Calculated properties

Crystal, Functional, Remark, Result
"4H-SiC, doped with 10^20 cm⁻³ Al and 10^17.2 cm⁻³ Sn, grown at 1950 °C with anion share 0.5 and 10^−1 bar of hydrogen", our DFT code (r2SCAN), "hydrogen from H2 or its compound with the anion, whichever gives it the lower chemical potential", log10 p (cm^-3) 19.40; acceptor level above the valence band maximum 0.160 eV; decimal logarithm of the compensation charge density in cm⁻³ 15.71; supersaturation of the dopant 0.340 eV
"WSe2:Ta (N_Ta = 10^20.65 cm⁻³, T_growth = 1100 °C, anion share = 0.75)", VASP (PBEsol), -, log10 p (cm^-3) 20.65; acceptor level above the valence band maximum 0.0789 eV; log10 of the solubility limit in cm⁻³ 21.13; supersaturation of the dopant -0.334 eV
"GaSe, doped with 10^19 cm⁻³ Cd, grown at 900 °C with anion share 1", VASP (PBEsol with hybrid band edges), -, log10 p (cm^-3) 16.82; acceptor level above the valence band maximum 0.177 eV; supersaturation of the dopant 0.377 eV
4H polytype of SiC containing 10^20.5 Al dopant atoms/cm³ after growth at 2000 °C in a 10^−1 bar hydrogen ambient with anion share 1, VASP (PBEsol with hybrid band edges), "hydrogen from H2 or its compound with the anion, whichever gives it the lower chemical potential", log10 p (cm^-3) 18.09; acceptor level above the valence band maximum 0.354 eV; supersaturation of the dopant 0.287 eV
"SnS, doped with 10^20 cm⁻³ Na, grown at 700 °C with anion share 0.7", our DFT code (r2SCAN), -, log10 p (cm^-3) 20.34; decimal logarithm of the compensation charge density in cm⁻³ 15.89
"590 °C-grown AlAs + 30% GaAs alloy (anion share 0.7, Be dopant at 10^19.28 atoms/cm³)", VASP (PBEsol with hybrid band edges), -, log10 p (cm^-3) 18.25; acceptor level above the valence band maximum 0.0543 eV; supersaturation of the dopant 0.0194 eV
"SnSe:Li (N_Li = 10^20.3 cm⁻³, T_growth = 700 °C, anion share = 1)", HSE (33% exact exchange) defect energies in mass action, -, log10 p (cm^-3) 20.32; supersaturation of the dopant 0.202 eV
"ZnTe:As (N_As = 10^16.75 cm⁻³, T_growth = 750 °C, anion share = 0.1)", VASP (PBEsol with hybrid band edges), -, log10 p (cm^-3) 16.72; acceptor level above the valence band maximum 0.0495 eV; decimal logarithm of the compensation charge density in cm⁻³ 13.82; supersaturation of the dopant -0.966 eV